Calculated properties

r2SCAN run on 3C-SiC, interstitial silicon, in its lowest form at each charge (remark: not checked against measurements) finished: relaxation volume at charge +4, Fermi level at the top of the valence band = 10.1 Å3, relaxation volume at charge +4, Fermi level at the bottom of the conduction band = 8.3 Å3, slope of defect formation energy vs. (001) biaxial tensile strain, charge state +4, Fermi level at VBM = -194 meV/%, dE_f/dε (uniaxial stress ∥ [110], tensile ε > 0, q = +4, EF = E_VBM) = -103 meV/%
r2SCAN run on low quartz (SiO2), technetium substituting for silicon, in its lowest form at each charge (remark: not checked against measurements) finished: relaxation volume at charge +1, Fermi level at the top of the valence band = 4.7 Å3, relaxation volume at charge +1, Fermi level at the bottom of the conduction band = 19.6 Å3
PBEsol run on Pt (Fm-3m), Cr on Pt's site (remark: this method missed its lab check) finished: relaxation volume ΔV_rel = -2.7 Å3, dE_f/dε for biaxial strain in the (111) plane, tension positive = 37 meV/%, formation energy change per unit tensile strain under [100] uniaxial stress = 8 meV/%
PBEsol run on ordered Hf0.5Zr0.5O2 (Pc), palladium in an interstitial position, an ordered alloy, in the lowest form on its migration path (remark: a rival form or path lies close; not checked against measurements) finished: relaxation volume ΔV_rel of the 0 charge state = 14.4 Å3